With DFT (PBEsol), we obtain for yttrium gallium nitride (YGaN2) (space group #166) an electron effective mass of 0.40 electron masses. Calculations on scandium aluminate (space group #155) with r2SCAN meta-GGA (remark: doubtful) yield a hole mass (harmonic mean over directions) of 1.759 m_e.